Computed values

Σ99 (7 7 10)[1-10] symmetric tilt grain boundary in bcc Ta by DFT (r2SCAN) (remark: may depend on the cell's size) => r_void,max (void center to nearest nucleus) 2.13 angstrom
gas-phase reaction Ir(cod)Cp → IrCp + cod, cod: 1,5-cyclooctadiene by a collision-limit estimate on ωB97M-V//PBE0-D3(BJ) with Lindemann falloff (remark: not checked against measurements; the products need a change of spin) => upper-limit log10 k (k in s⁻¹) at 300 °C with 100 Pa of N2 as bath gas -23.4
MeCHO adsorbed on Si(100)-(2×1), with one H on each dimer atom, coverage 0.85 per nm², reacted: C2H5O (with H from the surface, on Si) by rev-vdW-DF2//r2SCAN+rVV10 (remark: not checked against measurements; other products may be lower) => reactive adsorption energy from the gas (negative if exothermic) -1.69 eV
the reaction 3/2 [Al(N(CH3)2)3]2(g) + Ni(CH2CHCH2)2(g) + 5/2 H2(g) → NiAl(s) + 2 Al(CH2CHCH2)(N(CH3)2)2(g) + 5 HN(CH3)2(g) by rev-vdW-DF2 (remark: this method missed its lab check, putting depositions too far uphill) => ZPE-uncorrected reaction energy (electronic energies only) 2.09 eV, ΔG at 200 °C with each gas at 1 bar -0.10 eV, ΔG at 300 °C with each gas at 1 bar -0.62 eV, ΔG at 400 °C with each gas at 1 bar -1.14 eV